Computed values

Crystal, Space group, Functional, Remark, Relative energy E_rel (reference: P3121 structure) [meV per atom]
elemental selenium, Pbam, LAK, doubtful: it includes the strain energy of another functional's geometry, 314.9